r2SCAN+rVV10 predicts that the reaction NH3 → NH2* + H* (dissociative adsorption) on bare Ge(100), with buckled dimers (p(2×2)) (1.28 nm² cell) has a ZPE correction to the activation barrier, relative to the adsorbed state of -0.20 eV, a zero-point vibrational energy (ZPVE) correction to the TS energy, relative to the separated reactants of -0.07 eV, a ΔZPE_ads before reaction of 0.13 eV and a ZPE(product) − ZPE(separated reactants) of -0.03 eV.